First-principles data

At the harmonic transition-state theory on r2SCAN+rVV10//rev-vdW-DF2 level, the reaction Ta(cyclo[CCHCHCHCH])(Cp)* → Ta(Cp)* + cyclo[CCHCHCHCH]* on N-terminated ε-TaN(10-11) (remark: the same calculation in rev-vdW-DF2 missed its lab check on barriers; an adsorbate's ring lies on the surface, and has nearly left its metal; a much lower path may exist) shows a log10 of the forward rate constant in s⁻¹ (200 °C) of -5.8, a log10 of the forward rate constant in s⁻¹ (300 °C) of -2.3 and a log10 of the forward rate constant in s⁻¹ (400 °C) of 0.1.
At the harmonic transition-state theory on rev-vdW-DF2 level, the reaction Mo(C6H6)* → Mo(cyclo[CCHCHCHCHCH])* + H* on Mo/Si-terminated tetragonal MoSi2(110) (remark: this method missed its lab check on barriers) shows a log10 of the forward rate constant in s⁻¹ (200 °C) of 2.9, a log10 of the forward rate constant in s⁻¹ (300 °C) of 4.5, a log10 of the forward rate constant in s⁻¹ (400 °C) of 5.7 and a log10 of the backward rate constant in s⁻¹ (300 °C, per site at unit coverages) of 8.0.
At the harmonic transition-state theory on r2SCAN+rVV10//rev-vdW-DF2 level, the surface reaction CH3CH2OH(ads) → CH3CH2O(ads) + H(ads) on Rh(111) precovered with 1.9 ethylcyclopentadienyl groups per nm² (slab cell with a surface area of 1.57 nm²) (remark: the same calculation in rev-vdW-DF2 missed its lab check on clean surfaces' barriers; the slab's lower magnetic state isn't used) shows a log10 of the forward rate constant in s⁻¹ (200 °C) of 8.0, a log10 of the forward rate constant in s⁻¹ (300 °C) of 8.7, a log10 of the forward rate constant in s⁻¹ (400 °C) of 9.2 and a log10 of the backward rate constant in s⁻¹ (300 °C, per site at unit coverages) of 6.2.
According to harmonic transition-state theory on r2SCAN+rVV10//rev-vdW-DF2, the elementary step RuCl2(CO)3* → RuCl(CO)3* + Cl* on H-covered Ru(0001) with 9.8 preadsorbed H atoms per nm² (slab cell with a surface area of 1.02 nm²) (remark: the same calculation in rev-vdW-DF2 missed its lab check on clean surfaces' barriers; may be too fast, as any rise to the separated fragments isn't counted) has a log10 of the forward rate constant in s⁻¹ (200 °C) of 11.9, a log10 of the forward rate constant in s⁻¹ (300 °C) of 12.0, a log10 of the forward rate constant in s⁻¹ (400 °C) of 12.1 and a log10 of the reaction probability per collision from the gas (300 °C, if the layer doesn't block it) of 0.0.
According to harmonic transition-state theory on optB88-vdW//rev-vdW-DF2, the dissociation of adsorbed Cp into adsorbed cyclo[CCHCHCHCH] and an adsorbed H atom on the Al-terminated NiAl(100) surface (remark: the same calculation in rev-vdW-DF2 missed its lab check on barriers; a much lower path may exist) has a log10 of the forward rate constant in s⁻¹ (200 °C) of -2.8, a log10 of the forward rate constant in s⁻¹ (300 °C) of 0.0, a log10 of the forward rate constant in s⁻¹ (400 °C) of 1.9 and a log10 of the backward rate constant in s⁻¹ (300 °C, per site at unit coverages) of 0.1.
At the harmonic transition-state theory on r2SCAN+rVV10//rev-vdW-DF2 level, CCHCCH(O)CH2CH2CC* → CCCH2CH2CH(C)O* + CHC* on Ir(100) (remark: the same calculation in rev-vdW-DF2 missed its lab check on barriers) shows a log10 of the forward rate constant in s⁻¹ (200 °C) of -1.2, a log10 of the forward rate constant in s⁻¹ (300 °C) of 1.3, a log10 of the forward rate constant in s⁻¹ (400 °C) of 3.2 and a log10 of the backward rate constant in s⁻¹ (300 °C, per site at unit coverages) of 0.1.
According to harmonic transition-state theory on rev-vdW-DF2, the surface reaction cyclo[CH(SiH3)CHCHCHCH]* → cyclo[CH(SiH2)CHCHCHCH]* + H* over the Si-terminated (210) facet of HfSi (axes b < c < a) (remark: this method missed its lab check on barriers; the saddle has no imaginary mode on a rigid slab) has a log10 of the forward rate constant in s⁻¹ (200 °C) of 10.5, a log10 of the forward rate constant in s⁻¹ (300 °C) of 10.8, a log10 of the forward rate constant in s⁻¹ (400 °C) of 11.0, a log10 of the backward rate constant in s⁻¹ (300 °C, per site at unit coverages) of 11.7 and a log10 of the reaction probability per collision from the gas (300 °C) of 0.0.
According to harmonic transition-state theory on r2SCAN+rVV10//rev-vdW-DF2, Hf(CH3O)* + H* -> Hf* + CH3OH* on HfN(100) (Hf/N termination) (remark: the same calculation in rev-vdW-DF2 missed its lab check on barriers; the saddle is only one stage's, and another may be higher; DFT didn't follow the whole path) has a log10 of the forward rate constant in s⁻¹ (200 °C, per site at unit coverages) of -17.3, a log10 of the forward rate constant in s⁻¹ (300 °C, per site at unit coverages) of -12.0, a log10 of the forward rate constant in s⁻¹ (400 °C, per site at unit coverages) of -8.3 and a log10 of the backward rate constant in s⁻¹ (300 °C, per site at unit coverages) of 10.7.
According to harmonic transition-state theory on optB88-vdW//rev-vdW-DF2, the reaction (Cp)* → CHCHCHCHCH* on Pt(111) (remark: the same calculation in rev-vdW-DF2 missed its lab check on barriers) has a log10 of the forward rate constant in s⁻¹ (200 °C) of -2.2, a log10 of the forward rate constant in s⁻¹ (300 °C) of 0.5, a log10 of the forward rate constant in s⁻¹ (400 °C) of 2.4 and a log10 of the backward rate constant in s⁻¹ (300 °C) of 3.9.
At the harmonic transition-state theory on r2SCAN+rVV10//rev-vdW-DF2 level, the reaction H2O* → OH* + H* on Mo(321) precovered with 1.2 C6H6 per nm² (1.67 nm² cell) (remark: the same calculation in rev-vdW-DF2 missed its lab check on clean surfaces' barriers) shows a log10 of the forward rate constant in s⁻¹ (200 °C) of 10.1, a log10 of the forward rate constant in s⁻¹ (300 °C) of 10.6, a log10 of the forward rate constant in s⁻¹ (400 °C) of 10.9 and a log10 of the backward rate constant in s⁻¹ (300 °C, per site at unit coverages) of -6.1.
According to harmonic transition-state theory on r2SCAN+rVV10//rev-vdW-DF2, the dissociation of adsorbed SiHCl3 into adsorbed SiHCl2 and Cl on the I-covered, Si-terminated TaSi2(10-12) surface (6.5 I nm⁻²) (slab cell with a surface area of 1.53 nm²) (remark: the same calculation in rev-vdW-DF2 missed its lab check on clean surfaces' barriers; the surface itself rearranges; an adsorbed state may be short-lived; the layer rearranges into a higher form than its reference, and a lower one may exist; the search may have missed a lower arrangement of the layer) has a log10 of the forward rate constant in s⁻¹ (200 °C) of -22.5, a log10 of the forward rate constant in s⁻¹ (300 °C) of -16.5 and a log10 of the forward rate constant in s⁻¹ (400 °C) of -12.3.
According to harmonic transition-state theory on optB88-vdW//rev-vdW-DF2, the reaction Ru(dmbd)(CO)3* → Ru(dmbd)(CO)2* + CO* on Al-terminated RuAl(100) precovered with 1.2 dmbd per nm² (1.61 nm² cell, dmbd: 2,3-dimethylbutadiene) (remark: the same calculation in rev-vdW-DF2 missed its lab check on clean surfaces' barriers; the barrier may be far too high, as the path may not begin at the reactant's lowest pose; the saddle has no imaginary mode on a rigid slab; may be too fast, as any rise to the separated fragments isn't counted) has a log10 of the forward rate constant in s⁻¹ (200 °C) of 0.8, a log10 of the forward rate constant in s⁻¹ (300 °C) of 2.6 and a log10 of the forward rate constant in s⁻¹ (400 °C) of 3.8.